Computed values

a P vacancy near the interface of Al2O3 on In-terminated InP(001), 1.9 Å into the InP from interface 2, the lower cation-terminated (001) face of InP against Al2O3, at a site bonded to 4 In
functional: HSE06
remark: one site in one model; the defect moves or rebonds away from this site; this method missed its lab check
isotropic In-115 hyperfine coupling of the atom with the most spin (charge state +2): 6344.6 MHz

As vacancy decorated with 2 H near the interface of Al₂O₃ on an As-terminated In₀.₅Ga₀.₅As(001) substrate, 1.1 Å into the In0.5Ga0.5As from interface 1, the upper As-terminated (001) face of In0.5Ga0.5As against Al2O3
functional: HSE06
remark: one site in one model; this method missed its lab check
isotropic In-115 hyperfine coupling of the atom with the most spin (charge state 0): 4622.5 MHz